DFT results

r2SCAN gives substitutional Zr on the Al site paired with substitutional O on the N site in w-aluminium nitride (defect charge -2, C1 point symmetry) a ⟨d(O–Al)⟩ over 2 Al neighbors of the defect O of 1.818 Å and a total magnetic moment (spin contribution) of 0 μB.